Within r2SCAN, CaGdNi2P2 (P63/mmc) is found to have a Re(ε) at 633 nm of 2.6 and an imaginary part of the dielectric function at 633 nm of 12.

Within r2SCAN, CaAuSi (calcium gold silicide) (P-6m2) is found to have a reflectance at 450 nm of 53 %, a reflectance at 550 nm of 47 %, a reflectance at 633 nm of 52 % and a reflectance at 650 nm of 53 %.

Within r2SCAN+U, Na2WMoO6 (sodium tungsten molybdenum oxide) (P21/c) is found to have a net magnetization of 0.00 μB per atom.

RhAsS (P213) was studied in r2SCAN, where its me* equals 1.40 mₑ.